SOGGA run on Ca3Sn (space group P63/mmc) finished: mean density of states in a window of roughly ±0.2 eV centred on EF = 0.343 states/eV per atom
rev-vdW-DF2 run on La2PdCuGe2 (space group P-6m2), neutral vacancy on the germanium sublattice (V_Ge) (next to 3 Pd), 24-atom cell, from the pure elements (remark: doubtful: it includes the strain energy of another functional's geometry) finished: ΔEf = 2.0 eV
vdW-DF3-opt1 run on K2TcCl6, (111) film, about 11 Å thick finished: electron work function = 5.4 eV
r²SCAN+rVV10 run on Ti5Pt4NiGe5 (space group Cm), neutral vacancy on the germanium sublattice (V_Ge) (site 2 of 5), 45-atom cell, from the pure elements finished: ΔEf = 4.3 eV